| Crystal | System | Functional | Shortest bond from adsorbate I to surface Cu [Å] | Shortest bond from adsorbate Si to surface Cu [Å] |
|---|---|---|---|---|
| adsorbed SiI4 on bare Cu(111) | coverage 1.14 per nm², reacted: split into SiI (on Cu) and 3 × I (on Cu), 3 I-Si bonds opened | r²SCAN+rVV10 | 2.66 | 2.24 |